Calculated properties

Q: What does harmonic transition-state theory on optB88-vdW//rev-vdW-DF2 give for the bond scission of adsorbed RuO(C6H6) that gives Ru(C6H6)* and O* on ruthenium (0001) (remark: the same calculation in rev-vdW-DF2 missed its lab check on barriers; an adsorbate's ring lies on the surface, and has nearly left its metal)?
A: The log10(k_1/s⁻¹), forward step, T = 200 °C is 11.4, the log10(k_1/s⁻¹), forward step, T = 300 °C is 11.8 and the log10(k_1/s⁻¹), forward step, T = 400 °C is 12.0.

Task: estimate the DFT (r2SCAN) result for Mn_i in rhombohedral aluminium trifluoride (remark: a lower state may be missing; the guest may have taken a host atom's site).
Answer: unpaired electron count at charge +4 3, unpaired electron count at charge +3 4, unpaired electron count at charge -1 4, Mn local moment for q = +4 (PAW sphere) 2.82 Bohr magnetons, Mn local moment for q = +3 (PAW sphere) 3.73 Bohr magnetons and Mn local moment for q = -1 (PAW sphere) 3.76 Bohr magnetons

Task: estimate the hybrid DFT (HSE06) result for the (Cl_C + Al_Si) complex in 4H-carborundum [P6_3mc, no. 186] (ground-state structure at each charge state q) (remark: not checked against measurements).
Answer: lowest principal value of the force dipole tensor at defect charge q = 0 (positive when it dilates the crystal) 15.5 eV, intermediate principal elastic dipole component, charge 0 (sign convention: positive = expansive) 21.5 eV and largest principal value of the elastic dipole tensor in charge state 0 (positive for lattice expansion) 26.4 eV

Q: What does r²SCAN with half a core hole give for an O atom (neighbours Zn at 1.94 Å (which has 4 O), Zn at 2.00 Å (5 O), Zn at 2.04 Å (4 O), Zn at 2.17 Å (5 O)) in amorphous In-Ga-Zn-O (In:Ga:Zn = 2:1:3) (pristine, quenched model 7, 1 eV broadening, energies calibrated against the measured ZnO peak) (remark: such values missed their lab check; a learned potential made the glass)?
A: The O K-edge onset energy (σ = 0.25 Mb) is 531.74 eV, the center of gravity of the O K-edge absorption from 528 to 548 eV is 538.54 eV, the position of the 1st of 4 absorption peaks at the O K edge is 535.6 eV, the hν at the 2nd of 4 O K-edge absorption maxima is 540.8 eV, the O K-edge photoabsorption peak location (no. 3 of 4) is 543.9 eV and the position of the 4th of 4 absorption peaks at the O K edge is 546.0 eV.

Q: What does transition-state theory on RPBE with r²SCAN+rVV10's prefactor give for a single Zr adatom on Al(110) (remark: the same calculation in r2SCAN+rVV10 missed its lab check on barriers; the adatom is metastable, as it's lower once it enters or rearranges the surface; the prefactor is assumed, and may be tenfold off; only a scale, as the barrier is under 3 kT)?
A: The surface exchange rate per path for the adatom at 100 °C is 2.1e+11 s⁻¹, the surface exchange rate per path for the adatom at 250 °C is 4.7e+11 s⁻¹ and the surface exchange rate per path for the adatom at 400 °C is 7.3e+11 s⁻¹.

Task: estimate the DD-PBE0 on HSE06 geometries result for the (La_Al + C_Al) complex in alpha-aluminum(III) oxide [R-3c, no. 167] (defect charge -2, electron spin 1/2, point symmetry ~C1).
Answer: total spin population on the Al atoms 0.04 electrons, total spin population on the C atoms 0.73 electrons, total spin population on the La atoms 0.01 electrons and total spin population on the O atoms 0.22 electrons

Task: estimate the rev-vdW-DF2 result for MoCp(cyclo[CCHCHCHCH]) adsorbed on Mo(111) (remark: an adsorbate's ring lies on the surface, and has nearly left its metal).
Answer: ΔΦ_ads at an area of 1.55 nm² per adsorbate -0.45 eV

Q: What does harmonic transition-state theory on rev-vdW-DF2 give for Al–ligand bond scission on Al-terminated Ni2Al3(10-11) (Al(CH3CH(CH2)CH3)Cl2* → AlCl2* + CH3CH(CH2)CH3*) (remark: this method missed its lab check on barriers)?
A: The log10(k_1/s⁻¹), forward step, T = 200 °C is 2.2, the log10(k_1/s⁻¹), forward step, T = 300 °C is 4.0, the log10(k_1/s⁻¹), forward step, T = 400 °C is 5.3, the 300 °C reverse rate constant per site at unit coverages, log10(k/s⁻¹) is 5.5 and the log₁₀ of the surface reaction probability per collision from the gas phase at 300 °C is 0.0.

Q: What does binary-encounter-Bethe (BEB) theory on G0W0 levels//ωB97X-D3(BJ) give for gaseous OsMe (name: methylosmium) (remark: not checked against measurements)?
A: The electron-impact total ionization cross section (TICS) at 50 eV is 11.2 Å², the electron-impact total ionization cross section (TICS) at 70 eV is 11.3 Å², the electron-impact total ionization cross section (TICS) at 100 eV is 10.7 Å², the electron-impact total ionization cross section (TICS) at 200 eV is 8.23 Å², the electron-impact total ionization cross section (TICS) at 500 eV is 4.75 Å² and the electron-impact total ionization cross section (TICS) at 1000 eV is 2.86 Å².

Q: What does DFT (r2SCAN) give for polar Pca2₁ HfO2 with anion-site N at 3.12% and charge-compensating O vacancies at 1.56% of the O sites (lattice-matched to the (111) plane of the polar phase at +2% biaxial strain, in its own lowest-energy orientation, Hf32O61N2 supercell) (remark: not checked against measurements)?
A: The total energy difference with respect to the Pca2_1 ferroelectric film is 0.0 meV per formula unit.

Task: estimate the r²SCAN+rVV10 result for an antiparallel bilayer of Bi2Se3 in AbCaB CbAcB stacking (stacking sequence read from the bottom up, capital letters denote anions) (remark: not checked against measurements).
Answer: out-of-plane potential difference (top minus bottom, in vacuum) 12.2 mV, ΔV (electrostatic potential averaged over atomic sites, top layer − bottom layer) 9.1 mV and interlayer electron transfer (bottom to top) -0.37 ×10¹² cm⁻²

Task: estimate the r²SCAN+rVV10 on rev-vdW-DF2 geometries result for an ordered monolayer of the amine C4H11N (R-NH2 → RNH2*, R = butyl) on bare ZnO(10-10) in the wurtzite structure (areal density 4.47 nm⁻², 3-molecule supercell) (remark: not checked against measurements).
Answer: per-molecule reaction energy ΔE_r (from the uncoated surface and gaseous reactant, ΔE_r < 0 favorable) -1.66 eV

Q: What does HISS give for substitutional zinc (Zn_Hf) near the interface in an amorphous HfO2-on-InGa3Zn2O8 stack, both layers amorphous (0.9 Å from interface 2 in a-HfO2, coordinated by 6 O) (remark: one site in one model; a metastable level in HSE06; includes a wider rearrangement of the stack; involves a charge at which the stack's own anions bond to each other; not converged with the cell's size; the same calculation in HSE06 missed its lab check)?
A: The (+2/+1) charge transition level above the VBM of amorphous InGa3Zn2O8 is 1.66 eV.

Task: estimate the rev-vdW-DF2 result for the surface reaction SiF3N(CH3)2_ads → N(CH3)2_ads + SiF3_ads at the Si/Ti-terminated (0001) surface of Ti5Si3 (remark: not checked against measurements; the program warned about an electronic state).
Answer: reaction energy at infinite separation of the adsorbed species -0.64 eV

Q: What does hybrid DFT (HSE06) give for Vac_Zr in tetragonal ZrSiO4 (zirconium(IV) silicate) [I4_1/amd, no. 141] (total magnetic moment 2 μB for q = +2 and 1 μB for q = +1) (remark: the carrier changes its orbital on the way; a real capture probably passes through an excited state; from an extrapolated curve; such barriers missed their lab check, and real ones can be far lower)?
A: The ΔE_b for hole capture, q = +1 (classical, from potential energy curves along the configuration coordinate) is 0.03 eV.

Task: estimate the r²SCAN+rVV10//rev-vdW-DF2 result for the reaction ZrCpCl3* + Al* → ZrCpCl2* + AlCl* on Al-terminated D023-ZrAl3(110) (remark: this method puts whole depositions too far uphill).
Answer: reaction energy at infinite separation of the adsorbed species -0.23 eV

Q: What does binary-encounter-Bethe (BEB) theory on Hartree-Fock orbitals with an ωB97M-V threshold give for gaseous IrOBr2 (name: dibromooxoiridium) (remark: not checked against measurements; its ionization threshold is unsure)?
A: The electron-impact total ionization cross section (TICS) at 12 eV is 0.290 Å².

Q: What does r²SCAN+rVV10 give for the band of the O-H stretch of weakly hydrogen-bonded OH bonded to Mg and Si (one mode per cell) at the reacting site after the step Mg-O-H* + Hf(NMe2)4 → Mg-O-Hf(NMe2)3* + HNMe2 (earlier: MgCp2 binds at O-H and loses Cp as CpH, then H2O replaces the grafted group's Cp with OH, releasing CpH) on alpha-cristobalite SiO2 (101) surface carrying 4.9 × 10¹⁴ single silanols/cm² (cell area 1.6 nm²) (remark: the product may have lower forms)?
A: The average length of the stretching bonds is 0.971 Å, the bond-projected interatomic force constant in Cartesian coordinates is 46.0 eV/Å² and the d_HB(H···O) is 2.39 Å.

Q: What does r²SCAN+rVV10//rev-vdW-DF2 give for AlCpI2 adsorbed on Al-terminated NiAl(100) (remark: the same calculation in rev-vdW-DF2 missed its lab check; an adsorbate's ring lies on the surface, and has nearly left its metal)?
A: The adsorption energy (negative values indicate binding) is -3.48 eV and the energy of formation from Al(s), CH4(g), HI(g) and H2(g) is 0.96 eV.

Task: estimate the PBE0-D3(BJ)/SMD//B3LYP-D4 result for the aqueous cleavage of the Ge-Ge bond of Ge(OGeH3)3-GeH3 (a cluster model of germanium under its native oxide) by HF2⁻ (3 further explicit waters, etchant at 1 mol/L, associative path) (remark: this method missed its lab check; no saddle was found, so a constrained structure stands in for it).
Answer: Gibbs free energy ΔG at 25 °C of the second transition state, in which the Ge–Ge bond breaks, referenced to infinitely separated reactants 146.5 kJ mol⁻¹

Task: estimate the optB88-vdW//rev-vdW-DF2 result for CH2* dissociation to CH* + H* over Si-precovered, Si-terminated TaSi2(10-12) (15.7 adatoms/nm²) (surface cell area 1.53 nm²) (remark: not checked against measurements; the surface itself rearranges; the layer rearranges into a higher form than its reference, and a lower one may exist; an adsorbed state may be short-lived; the layer has a lower arrangement that the search missed; the layer is metastable).
Answer: reaction energy at infinite separation of the adsorbed species 0.27 eV

Q: What does HSE06 ΔSCF on r²SCAN geometries give for the (H_i + Ca_Zr) complex in m-zirconium(IV) oxide (charge -1, atom: O with 3 Zr at 2.10 to 2.21 Å and 1 Ca at 2.29 Å, 2.3 Å from the defect) (remark: such values missed their lab check)?
A: The O 1s XPS chemical shift vs. the equivalent site in the defect-free crystal is -0.63 eV and the O 1s BE shift referenced to the mean over O sites in the pristine host is -0.38 eV.

Task: estimate the DFT (r2SCAN) result for an O atom (of a hydroxyl; neighbours Zn at 2.12 Å (which has 4 O), In at 2.21 Å (6 O), In at 2.27 Å (4 O); H at 0.969 Å; 0.97 Å from the defect) at an O vacancy holding two H (charge +2; as one H on metal and a hydroxyl; the missing O was bonded to 1 In and 3 Zn; nearest metals In at 1.9 Å, Zn at 2.2 Å, Zn at 2.2 Å, Zn at 2.3 Å and In at 3.3 Å) in a-In-Zn-O (cation ratio In:Zn = 1:3) (remark: such values missed their lab check; a learned potential made the glass).
Answer: ¹⁷O quadrupole coupling constant (C_Q) -6.29 MHz and η_Q 0.08

Task: estimate the rev-vdW-DF2 result for the band of the antisymmetric Hf-O stretch of O bonded to four Hf (mixed with the Hf-O stretch of OH bonded to two Hf; one mode per cell) at the reacting site after the step O-HfCl3* + H2O → O-HfCl2(OH)* + HCl (earlier: HfCl4 binds at O-H and loses Cl as HCl) on hydroxylated monoclinic HfO2(-111), with 2.3 terminal OH and 2.3 bridging OH per nm² (1.3 nm² cell) (remark: such values missed their lab check in r2SCAN+rVV10; the product may have lower forms; less sure, as it couples to atoms that were held).
Answer: band position (harmonic approximation) 504 cm⁻¹

Task: estimate the hybrid DFT (HSE06) result for the (Ca_Ga + Be_Ga) complex in monoclinic gallium sesquioxide (charge -1, spin 1/2, on the Ga site with 4 O at a mean 1.84 Å and the Ga site with 6 O at a mean 2.00 Å, about C1 symmetry, nucleus: Ga with 6 O at 1.92 to 2.08 Å, 4.0 Å from the atom with the most spin) (remark: the isotropic part lacks core polarization).
Answer: A_iso(⁶⁹Ga) -10.7 MHz and dipolar hyperfine coupling T(⁶⁹Ga) (A∥ = A_iso + 2T) 0.70 MHz

Q: What does r²SCAN+rVV10 give for the reaction Ge-Ge + HF → Ge-F + H-Ge of one molecule with one Ge-Ge bond in vitreous GeSe (at one 2.5 Å bond picked for a low product, with the attacked Ge bonded to 3 Se and 1 Ge, and the leaving Ge to 4 Ge at angles of 82°, 107° and 112° to the bond) (remark: a learned potential made the glass)?
A: The ZPE correction to the energy of the reactant complex (relative to the isolated molecule and pristine glass) is 0.04 eV, the zero-point correction to E_TS, with the free gas and the empty glass as reference is -0.06 eV and the zero-point vibrational energy correction to the reaction energy (isolated molecule and bare glass as reactants) is 0.00 eV.

Q: What does HISS give for an O vacancy near the interface of amorphous HfO2 on amorphous SiO2 (0.6 Å into the amorphous HfO2 from interface 2, total charge +2, reaction: H in the O vacancy + H on a nearby anion → the vacancy + H2) (remark: one path at one site in one model; may include a change elsewhere in the stack; the products have a lower arrangement; not checked against measurements)?
A: The backward barrier is 1.21 eV.

Q: What does DFT (r2SCAN) give for an O atom (bonded to 1 In, 1 Ga and 1 Zn; 2.68 Å from the defect) at an O vacancy (charge +2; the missing O was bonded to 1 Ga and 3 Zn; nearest metals Zn at 2.0 Å, Zn at 2.5 Å, Zn at 2.8 Å, Zn at 2.8 Å and Ga at 3.0 Å) in amorphous In-Ga-Zn oxide (In:Ga:Zn = 1:3:6) (remark: such values missed their lab check; a learned potential made the glass; includes a lasting rearrangement of the glass)?
A: The ¹⁷O quadrupole coupling constant (C_Q) is 6.34 MHz and the η_Q is 0.33.

Q: What does a mean-field microkinetic model on optB88-vdW//rev-vdW-DF2 (worse than guessing on published processes) give for thermal atomic layer deposition of Ni on Ni(111) using NiCl2, O2 and NH3, pulsed in that order (doses: 10 Pa for 2 s then 100 Pa for 10 s then 100 Pa for 10 s, with 5 s purges) (remark: this model missed its lab check; growth may be false or begin too cold, as the functionals may put it too far downhill; saturation is unsure, as dense layers rebuild the surface; self-limited growth)?
A: The net Ni deposition per ALD cycle at 300 °C is 2.1 atoms/nm².

Task: estimate the ωB97M-V/SMD//B3LYP-D4 result for aqueous Ge–Si hydrolysis (cluster: GeH3-SiH3, model for: SiGe, reagent: H2O, assisting species: NH3) (3 additional explicit water molecules, 1 M etchant, direct pathway without adduct formation) (remark: this method missed its lab check; no saddle was found, so a constrained structure stands in for it).
Answer: electronic energy of the first transition state relative to the separated reactants (Ge-O forms, Ge-Si breaks and H transfer) 95.7 kJ/mol

Task: estimate the r²SCAN with HSE06 band edges result for P_Zn in zinc-blende ZnS [F-43m, no. 216] (at the chemical-potential limit giving the lowest formation energy, Δμ(P) = 0 eV, Δμ(Zn) = -1.58 eV (elemental references)) (remark: not checked against measurements).
Answer: formation energy (charge +2, Fermi level at VBM) 0.18 eV, formation energy (charge +1, Fermi level at VBM) 0.93 eV, formation energy (charge 0, Fermi level at VBM) 2.74 eV, formation energy (charge -1, Fermi level at VBM) 5.35 eV, formation energy (charge -2, Fermi level at VBM) 8.49 eV and defect formation energy at mid-gap 2.62 eV

Q: What does rev-vdW-DF2 give for SiH3N(CH3)2 adsorbed on the mixed nickel/silicon-terminated (111) face of NiSi already covered with 2.6 PF3 species per square nanometer (surface cell area 1.16 nm²) (remark: this method missed its lab check on clean surfaces; the layer rearranges into a higher form than its reference, and a lower one may exist; an adsorbed state may be short-lived)?
A: The adsorption energy (negative values indicate binding) is -1.19 eV.